formula & space group & method & ratio of absorption cross-section to particle volume for a small sphere suspended in water at wavelengths of 400 to 700 nm [μm²/μm³] & ratio of absorption cross-section to particle volume for a small sphere suspended in water at wavelengths of 700 to 1350 nm [μm²/μm³] \\
\hline
La3RhIr & C2/m & r²SCAN & 14 & 6.5 \\
VCrCoIr & Pmmm & r²SCAN & 8.5 & 2.9 \\
Mn$_3$Co & I4/mmm & r²SCAN & 10 & 4.2 \\
BaMg$_2$Zn & R3m & r²SCAN & 22 & 7.2 \\
BaCu8Zn4 & I4/mmm & r²SCAN & 21 & 3.1 \\
ZnInGa6 & Pmm2 & r²SCAN & 5.6 & 5.5 \\
Ca$_2$Mg$_5$As$_3$N$_2$ & I4/mmm & r²SCAN & 2.5 & 13 \\
LaPt$_4$In & Cmmm & r²SCAN & 17 & 5.1 \\
Y$_8$Ge$_3$AsS$_4$ & R-3m & r²SCAN & 15 & 6.3 \\
Ti$_6$Sn$_2$S & P-62m & r²SCAN & 14 & 4.4 \\
Ca$_2$TiTaN$_4$ & P2/m & r²SCAN & 7.6 & 20 \\
Sc$_8$C$_3$O$_4$N & R-3m & r²SCAN & 11 & 14 \\